{"compound": "Ba2ScNbO6", "space_group": "P4/mmm", "method": "GGA-PBEsol", "volume [Å³ per atom]": 13.8}
{"compound": "wurtzite CuCl", "space_group": "P63mc", "system": "-3% uniaxial strain along [11-20], other dimensions held", "method": "PBE+D4", "energy relative to the unstrained cell [meV/atom]": 3.750, "uniaxial stress, positive in tension [GPa]": -1.917}
{"compound": "HfRuTiN3", "space_group": "P3m1", "method": "MACE-MPA-0 (machine-learned potential)", "shear modulus (Hill average) [GPa]": 58.66, "Young's modulus (Hill average) [GPa]": 156.5, "elastic constant C11 [GPa]": 311.6, "elastic constant C12 [GPa]": 188.5, "elastic constant C13 [GPa]": 85.11, "elastic constant C33 [GPa]": 179.9}
{"compound": "CoNi4Al5", "space_group": "P4/mmm", "system": "-0.5% uniaxial strain along [100]", "method": "EAM (force field)", "energy relative to the unstrained cell [meV/atom]": 0.093, "uniaxial stress, positive in tension [GPa]": -0.524}